Computed values

At the B3LYP-D4/C-PCM with no outer waters level, [Cr(NH3)5(H2O)]3+ in water (octahedral structure, 2S + 1 = 4) shows a shortest bond length from Cr to ammonia of 2.062 Å, a longest bond length from Cr to ammonia of 2.087 Å and a distance between chromium and the coordinated water oxygen of 2.053 angstrom.